Simulation summary

- beta-thallium tellurite: r²SCAN ε_elec from r2SCAN 5.50
- ScOI (scandium oxyiodide) (Pmmn): r²SCAN ε_elec from r2SCAN 4.50
- Ba2ZrTiO6 (Amm2): r²SCAN ε_elec from r2SCAN 4.70
- Pb₃IBrF₄ (I4mm): r²SCAN ε_elec from r2SCAN 4.71
- Ba₃SnSi₂O₉ (C2/c): r²SCAN ε_elec from r2SCAN 2.88
- K₂PbH₂S₃ (P1): r²SCAN ε_elec from r2SCAN 4.25
- CsPO₂S (P2₁/c): r²SCAN ε_elec from r2SCAN 2.84
- BaP₂O₆ (barium metaphosphate) (P1): r²SCAN ε_elec from r2SCAN 2.52
- Cs₂PdI₆ (I4/mmm): r²SCAN ε_elec from r2SCAN 8.34
- ScHI₂ (R3m): r²SCAN ε_elec from r2SCAN 6.21
- Ba(NO₂)I (Pnma): r²SCAN ε_elec from r2SCAN 3.54
- BaSr₃H₄I₄ (P4mm): r²SCAN ε_elec from r2SCAN 4.20